Cd_Ga in As2BGa (P3m1) (1/9 substitution) was studied in HSE, where its theoretical gap between filled and empty levels equals 0.000 eV.

Within GGA-PBEsol, neutral Pt_i in Pt4Si4Zr3 (Immm) (33 atoms per supercell, pure elements as reference) is found to have a formation energy of 2.34 eV.

Ca4Cu (Cc) was studied in r²SCAN, where its lattice constant a equals 9.644 Å, its lattice constant b equals 9.669 Å and its lattice constant c equals 7.377 Å.

the Nb2SnTi(110) surface (F-43m) (7.0 Å thick) was studied in GGA-PBEsol, where its theoretical band gap equals 0.00 eV.

Within r²SCAN, V substituting for Ti in Ti4CrGa3 (I4/mmm) (1 in 16) is found to have a lattice constant a of 4.204 Å, a lattice constant c of 13.49 Å, a mean distance from the doped site to its 14 nearest neighbours of 2.846 Å and a change in volume per atom of -0.659 %.

Within GGA-PBEsol, the AgGaSc2(110) surface (P4/mmm) (7.0 Å thick) is found to have a density of states within about 0.2 eV of the Fermi level of 1.063 states/eV per atom.

Within WC, the (111) surface of Ca6Mg2N (Fm-3m) (5.9 Å film) is found to have a work function of 3.24 eV.

Within LDA, Pt_Pd (site 1 of 5) in Ag5Pd7 (Pmm2) (1/21 substitution) is found to have a density of states within about 0.4 eV of the Fermi level of 0.868 states/eV per atom.